r2SCAN gives substitutional W_Si at the coincidence-site interface of C54-structure TiSi2(001) with 3C-SiC(111) terminated by Si (1 solute per 0.59 nm², 3:7 surface-cell coincidence, twist 10.7°, SiC strain 1.6% and 1%, axes set so that a < b < c) (remark: not checked against measurements; an idealized interface, with no sites tried inside the SiC) a free surface segregation energy, bulk TiSi2 substitutional site → TiSi2 fracture surface (negative when surface-bound) of -1.94 eV.